Computed values

DFT (r2SCAN) predicts that a Ga atom (bonded to 5 O; to 4 O without the defect; 3.60 Å from the defect) at interstitial H (charge -1; as a hydroxyl; nearest metals Zn at 2.4 Å, Zn at 2.5 Å, In at 2.6 Å, Zn at 3.0 Å and Ga at 3.4 Å) in amorphous InGaZnO4 (remark: not checked against measurements; a learned potential made the glass; metals trap two of the electrons, and in HSE06 such forms are almost never as stable as charge +1; without the cell's charged background, about 0.2 eV higher per unit of positive charge; with the core hole its sign may differ) has an initial-state Ga 1s binding-energy shift (relative to its element's mean in the defect-free film) of -0.25 eV and an initial-state Ga 1s binding-energy shift (relative to the same atom without the defect) of -0.02 eV.